Simulation summary

Formula & Space group & Functional & Result & measured \\
\hline
Li5Mn3P4 (lithium manganese phosphide) & P-42m, no. 111 & DFT (r2SCAN) & ρ 2.76 g/cm^3; energy above the convex hull of competing phases 20 meV per atom; cohesive energy E_c 3.33 eV atom⁻¹; D(E_F) 0.33 per eV per atom & - \\
RbCrMo2O8 (rubidium chromium molybdenum oxide) & P-3m1, no. 164 & DFT (r2SCAN) & ρ 3.68 g/cm^3; energy above the convex hull of competing phases -23 meV per atom; cohesive energy E_c 5.44 eV atom⁻¹ & - \\
CsCuCdS2 & I-4m2 & DFT (r2SCAN) & ρ 4.98 g/cm^3; energy above the convex hull of competing phases 65 meV per atom; cohesive energy E_c 3.13 eV atom⁻¹ & - \\
Cs2PbHgF6 & Fm-3m & DFT (r2SCAN) & ρ 6.28 g/cm^3; energy above the convex hull of competing phases 2 meV per atom; cohesive energy E_c 3.45 eV atom⁻¹ & - \\
CuMnBr4 (copper manganese bromide) & P-42c, no. 112 & r²SCAN+rVV10 & ρ 4.24 g/cm^3; energy above the convex hull of competing phases 98 meV per atom; cohesive energy E_c 2.96 eV atom⁻¹ & - \\
MnFeCo2P4 (manganese iron cobalt phosphide) & Pmc2_1, no. 26 & DFT (r2SCAN) & ρ 6.41 g/cm^3; energy above the convex hull of competing phases 41 meV per atom; cohesive energy E_c 4.37 eV atom⁻¹; D(E_F) 0.31 per eV per atom & - \\
PbSiN2 & I-42d & DFT (r2SCAN) & ρ 8.05 g/cm^3; energy above the convex hull of competing phases 316 meV per atom; cohesive energy E_c 4.70 eV atom⁻¹ & - \\
SnGe4Te5 & I4/m, no. 87 & r²SCAN+rVV10 & ρ 6.38 g/cm^3; cohesive energy E_c 3.29 eV atom⁻¹ & - \\
LaCuZnAs2 (lanthanum copper zinc arsenide) & P3m1, no. 156 & DFT-PBE & ρ 6.45 g/cm^3; energy above the convex hull of competing phases 6 meV per atom; cohesive energy E_c 3.68 eV atom⁻¹ & - \\
SrAuGe3 (strontium gold germanide) & I4mm, no. 107 & DFT (r2SCAN) & ρ 7.69 g/cm^3; cohesive energy E_c 3.78 eV atom⁻¹; D(E_F) 0.25 per eV per atom & - \\
antimony(III) sulfide & Ama2, no. 40 & r²SCAN+rVV10 & ρ 4.09 g/cm^3; cohesive energy E_c 3.24 eV atom⁻¹ & Sb2S3 (Pnma): cohesive energy = 3.12 eV per atom (heats of formation); Sb2S3 (stibnite, Pnma): density = 4.57 g/cm³ (298 K) \\
hafnium diboride & R-3m, no. 166 & DFT-PBE & ρ 10.18 g/cm^3; cohesive energy E_c 6.90 eV atom⁻¹; D(E_F) 0.39 per eV per atom & HfB2 (P6/mmm): density = 11.21 g/cm³, cohesive energy = 494 kcal/mol (derived from the formation enthalpy) \\